Simulation summary

| Crystal | Symmetry | Case | Method | Sn isomer shift δ (vs. CaSnO3 or SnO2) [mm/s] | ΔE_Q(Sn) [mm/s] | V_zz at the Sn nucleus [×10²¹ V/m²] | EFG asymmetry (Sn) |
|---|---|---|---|---|---|---|---|
| Tb2SnI2 | R-3m | 119Sn Mössbauer spectrum | r2SCAN+rVV10 | 1.86 | 0.06 | -0.71 | 0.00 |
| La2SnAs4 | P-4m2 | 119Sn Mössbauer spectrum | r2SCAN+rVV10 | 2.78 | 0.29 | -3.52 | 0.00 |
| CsNpSnSe3 | P2_1/m | 119Sn Mössbauer spectrum | r2SCAN+rVV10 | 2.86 | 0.95 | -11.4 | 0.18 |
| CaMg2Cu2Sn2 | R-3m | 119Sn Mössbauer spectrum | r2SCAN meta-GGA | 1.75 | -0.32 | 3.85 | 0.00 |
| CaSn2I6 | R-3m | 119Sn Mössbauer spectrum | r2SCAN+rVV10 | 4.06 | -0.06 | 0.70 | 0.00 |
| Co2ZnSn | Fm-3m | 119Sn Mössbauer spectrum | r2SCAN meta-GGA | 1.26 | -0.16 | 1.89 | 0.00 |
| MoSnSb | Fddd | 119Sn Mössbauer spectrum | r2SCAN meta-GGA | 2.07 | -1.09 | 11.5 | 0.97 |
| TiSnGeO6 | P-31c | 119Sn Mössbauer spectrum | r2SCAN meta-GGA | 0.02 | 0.10 | -1.15 | 0.00 |